DFT results

Calculations on an O-vacancy defect with NH added, near the a-ZrO2/a-Al2O3 heterointerface (0.1 Å deep in a-Al2O3, measured from interface 1) with TASK (remark: one site in one model; shallow levels aren't counted) yield an equilibrium trap charge state with E_F at E_v of a-ZrO2 of 2 e and a q(E_F = E_CBM), a-ZrO2 of 0.00 e.